Simulation summary

2H-WSe2 [P63/mmc], vacancy of W next to interstitial H by HSE06 (remark: shallow levels aren't counted) -> maximum stable defect charge q 1 e, lowest charge at which the defect is stable -2 e
(100)-oriented LaNiO₃ surface [Pnma], top layer O, then LaNiO by r²SCAN -> surface energy γ 1.4 J/m^2
Ba₂Y(CO₃)₂F₃ [Pbcn], fluorine-on-oxygen antisite (F_{O}), site 8d at 0.09 0.48 0.89 by r2SCAN with HSE06 band edges (remark: further charges may be stable) -> zero-phonon line for hole capture in charge state -1 3.87 eV, lattice relaxation energy for hole capture by the -1 charge state 1.79 eV, average phonon energy ⟨ħω⟩ for hole trapping at a defect of charge -1 97 meV, classical energy barrier for hole capture by multiphonon emission at charge -1 0.61 eV, free-to-bound emission peak (radiative hole capture, initial q = -1) 2.08 eV, PL band width W(300 K) for hole capture by the -1 state 1.00 eV
Si2N2O [Cmc21], vacancy of O next to interstitial H by HSE06 (remark: v_O–H_i(+3) is lower with its parts further apart) -> total magnetization for charge state q = +3 0 Bohr magnetons
2H-MoS2 [P63/mmc], interstitial Pt, in the growth that favours it most by r2SCAN+rVV10 with HSE06 band edges (remark: further charges may be stable) -> formation energy at the VBM for charge state +2 2.13 eV, formation energy at the VBM for charge state +1 1.99 eV, formation energy at the VBM for charge state 0 1.82 eV
InGa7As8 [F-43m], neutral Ga vacancy, site 24g at 0.0 0.25 0.25, Ga-rich by r²SCAN -> E_f (unrelaxed) 3.91 eV
(110)-oriented BaMg₂Ti₂O₇ surface [Imm2], top layer a half layer of Ba, then O, from the bulk band edges by r²SCAN -> electron affinity χ 1.8 eV
CeTeCl [Pnma], (100) surface, ending in Te over Cl by r2SCAN+rVV10 -> energy of occupied surface states above the valence band maximum 0.19 eV, onset of empty surface states below the bulk CB edge 0.15 eV, isotropic surface stress f (tensile positive) 1.6 N/m
hexagonal lanthanum(III) oxide, nitrogen at the oxygen position (N_{O}) by HSE06 (remark: the host may rearrange around N_O(+7); N_O(+7) may not be converged) -> metastable (7+/6+) transition level above the valence band 0.89 eV, metastable (7+/6+) transition level below the conduction band 4.42 eV
(101)-oriented MnP-type zirconium monotelluride surface [Pnma], top layer Te, then Te and 2 Zr by r²SCAN -> surface energy γ 0.7 J/m^2
(111)-oriented B2 MgAu surface [Pm3̄m], top layer Au, then Mg and, on the other side, top layer Mg, then Au by r²SCAN -> average surface energy of the two slab faces 1.09 J/m^2, average tensile surface stress (τ11 + τ22)/2 0.9 N/m
Ag₂CdGeTe₂Se₂ [C2], antimony at the germanium position (Sb_{Ge}) by HSE06 -> (+/0) donor level above the valence band 0.67 eV, (+/0) donor level below the conduction band 0.13 eV
wurtzite AlN [P63mc], interstitial Co by r2SCAN with HSE06 band edges (remark: further charges may be stable) -> number of unpaired electrons in the +3 charge state 0.00, number of unpaired electrons in the +1 charge state 2, number of unpaired electrons in the 0 charge state 1, number of unpaired electrons in the -1 charge state 0.00
SmRhSn [P6̄2m], Si at infinite dilution by r²SCAN (remark: it replaces Sn) -> dissolution energy at saturation 0.61 eV, relaxation volume ΔV_rel -8.6 Å³ per solute atom
BiSbTe₃ [P2/m], lanthanum at the bismuth position (La_{Bi}), in the growth that favours it most by r2SCAN+rVV10 with HSE06 band edges -> formation energy for EF in the middle of the band gap 0.73 eV
(110)-oriented MgCdZn₂Se₄ surface [I4̄2m], top layer MgCdSe₂, then Zn₂Se₂, from the bulk band edges by r2SCAN+rVV10 -> electron affinity χ 4.0 eV